Simulation summary

Task: estimate the r2SCAN result for monoclinic lanthanum nickel silicide (La11Ni4Si6) (C2/m).
Answer: intraband plasma frequency 1.26 eV, vF,rms 1.64 ×10⁵ m/s, bulk resistivity × electron mean free path 57.1 ×10⁻¹⁶ Ω m², smallest principal plasma frequency 0.81 eV, maximum Drude plasma frequency 1.61 eV and best-axis ρλ 40.0 ×10⁻¹⁶ Ω m²

Task: estimate the r²SCAN+U result for triclinic aluminum vanadium oxide (AlVO3) (P-1).
Answer: effective mass of electrons 8.70 m_0

Q: What does r²SCAN+U give for triclinic MnV3Sb2(PO4)6 (P1)?
A: The C11 is 105 GPa, the C12 is 12.2 GPa, the C13 is 49.2 GPa, the C22 is 99.1 GPa, the C23 is 49.4 GPa and the C33 is 74.7 GPa.

Task: estimate the r²SCAN+U shifted to the HSE06 gap result for monoclinic CoFe3(PO4)4 (Pm).
Answer: direct absorption edge (α = 1 μm⁻¹) 2.94 eV, calculated absorption threshold measured from the band-gap energy 0.17 eV, direct absorption edge (α = 10 μm⁻¹) 3.26 eV, 589 nm absorption coefficient due to k-conserving transitions 0.00 per μm and ideal solar cell efficiency for a 0.5 μm thick absorber with direct absorption only 5.3 %